Sr2PdPt4Ge3 [P-4m2] by DFT-r2SCAN -> Sr-site V_zz 1.75 ×10²¹ V/m², η of the EFG at Sr 0.28, Sr quadrupolar coupling magnitude 12.9 MHz, highest nuclear quadrupole resonance frequency of strontium 2.13 MHz, Pd-site V_zz -1.16 ×10²¹ V/m², η of the EFG at Pd 0.00
Ra2UO3N [Immm] by DFT-HSE06 -> calculated smallest valence-to-conduction band separation at the same k-point 3.18 eV
K2NbI2Br4 [C2/m] by r2SCAN+rVV10 -> shortest Nb–Br bond length 2.54 Å, shortest Nb–I bond length 2.81 Å, shortest K–Br bond length 3.43 Å
C10H20ClNO3 [Cc] by r2SCAN+rVV10 -> Cl quadrupolar coupling magnitude 5.26 MHz, highest nuclear quadrupole resonance frequency of chlorine 2.79 MHz
NaBa2NpO6 [Fm-3m] by DFT-r2SCAN -> CB1–CB2 separation 1.04 eV, hole effective mass 6.9 m_e, density of states effective mass of holes 27 m_e, N_v at 300 K 3.6e+21 per cm³, energy separation between the two highest valence bands 0.00 eV
D8₈ Mn5Si3 by DFT-r2SCAN -> elastic shear modulus 87.7 GPa, Young modulus 219 GPa, Poisson's ratio ν 0.25, density ρ 5.89 g/cm^3, bulk modulus of elasticity 147 GPa, universal elastic anisotropy (A_U) 0.48; vs measured: density 6.01 g/cm³ (hexagonal)
La3PTe2 [Immm] by r2SCAN+rVV10 -> ε″ (interband, 0.5 eV) 5.6, ε″ (interband, 0.75 eV) 11, ε″ (interband, 1 eV) 4.9, ε″ (interband, 1.25 eV) 2.3, ε″ (interband, 1.5 eV) 1.7, ε″ (interband, 2 eV) 1.8
Li4MnWO6 [C2] by r2SCAN+U -> conduction-band density-of-states effective mass 3.2 m_e, 300 K effective density of conduction-band states N_C 1.4e+20 per cm³, spacing of the two lowest conduction bands in the spin channel of the CBM 0.20 eV, energy separation to the opposite-spin conduction band minimum 0.02 eV, hole effective mass 10 m_e, density of states effective mass of holes 8.9 m_e
Yb5Sn3 [I4/mcm] by DFT-r2SCAN -> volume 29.5 A^3/atom
La8CoPd2 [C2/m] by DFT-r2SCAN -> 5d orbital population per La atom (occupied states) 2.2, occupied La 5d band center relative to the Fermi level -1.29 eV, 4f orbital population per La atom (occupied states) 0.1, occupied La 4f band center relative to the Fermi level -1.32 eV, 3d orbital population per Co atom (occupied states) 7.9, occupied Co 3d band center relative to the Fermi level -1.69 eV
CrNiGe [P-62m] by DFT-r2SCAN (remark: metallic, and in good metals electrons carry most of the heat) -> K/G 1.90, longitudinal wave velocity 5.64 km/s, transverse sound velocity 3.14 km/s, mean acoustic wave velocity 3.49 km/s, Debye temperature 438 K, minimum phonon thermal conductivity 1.2 W m-1 K-1
Ta3C2 [P-3m1] by DFT-r2SCAN -> shortest Ta–C bond length 2.17 Å
Tl2NiHfO6 [R3] by r2SCAN+U -> formation energy from the elements -1.77 eV per atom
Sc2Pd2Zn [Immm] by DFT-r2SCAN -> reflectivity at 450 nm 40 %, reflectivity at 550 nm 43 %, reflectivity at 633 nm 54 %, reflectivity at 650 nm 56 %
Rb2Th(BO3)2 [R-3m] by DFT-r2SCAN -> energy above hull (E_hull) 22 meV per atom, cohesion energy 6.25 eV per atom, density ρ 5.02 g/cm^3, formation energy with SOC -2.897 eV per atom
Pt2GeSi [P21/m] by DFT-r2SCAN -> CIELAB lightness 73, a* 1, CIE b* -5, CIE 1976 a,b chroma 5
RaSrPdF6 [Aea2] by DFT-r2SCAN -> calculated lowest direct energy gap with spin–orbit effects 2.07 eV
C13H11Br2NO [P-1] by DFT-HSE06 -> calculated smallest valence-to-conduction band separation at the same k-point 2.59 eV, calculated band-gap energy (incl. SOC) 2.50 eV
Sr2AgAl4Ge3 [P-4m2] by DFT-r2SCAN -> ρλ along the worst axis 116 ×10⁻¹⁶ Ω m²
Ag2InSnCl8 [P2/m] by r2SCAN+rVV10 -> formation energy from the elements -1.05 eV per atom
La2MgRh4Ge3 [P-4m2] by DFT-r2SCAN -> optical absorption per unit volume of a small spherical particle in water between 400 and 700 nm 16 μm²/μm³, optical absorption per unit volume of a small spherical particle in water between 700 and 1350 nm 6.5 μm²/μm³
La3PtCu3 [Imm2] by DFT-r2SCAN -> Fermi-level density of states g(E_F) in the presence of SOC 0.84 per eV per atom, cohesive energy including spin-orbit coupling 4.50 eV per atom
ScRu2Si [Cmcm] by DFT-r2SCAN -> bulk modulus B 192 GPa
tetragonal cesium azide by r2SCAN shifted to the HSE06 gap -> long-wavelength refractive index 1.72, electronic contribution to the dielectric constant 2.96, index of refraction at 589 nm 1.75, long-wavelength birefringence 0.318, refractive-index anisotropy at 589 nm 0.352, Abbe number 29